## Al3GaS3Se3 in R3
DFT (PBEsol) results
lowest optical phonon at the zone centre (negative if imaginary): 104.1 cm⁻¹